First-principles data

1. (010)-oriented Pb<sub>4</sub>SnSe<sub>2</sub>Te<sub>3</sub> surface [Imm2, #44], 12.6 Å film: HSE06 (remark: doubtful: the k-points may have missed a band edge, or a crossing of bands) EA 3.2 eV